{"compound": "ordered MoS₀.₅SeTe₀.₅", "space_group": "P3m1, no. 156", "system": "neutral sulfur vacancy, 24-site supercell, all Δμ = 0 relative to the elemental phases", "method": "SevenNet-0 (machine-learned potential)", "remark": "doubtful: it includes the strain energy of another functional's geometry", "formation energy [eV]": 2.88}
{"compound": "Mg14AgIn", "space_group": "P4/mmm", "system": "neutral Mg vacancy (site 4 of 5), 32-atom cell, from the pure elements", "method": "DFT-PBEsol", "remark": "doubtful", "formation energy [eV]": 0.97}